Si(111) covered with adsorbed chlorine, reaction P(SiH3)3(g) + Cl* → P(SiH3)2* + SiH3Cl(g) (exchange with a surface group; the two bonds swap partners) at a surface Si atom, cell area 1.15 nm² / r²SCAN+rVV10 (remark: its k-points omit Γ, so the gap may be too wide) / E_LUMO − E_vac of the slab after reaction, with any gaseous byproduct removed -4.57 eV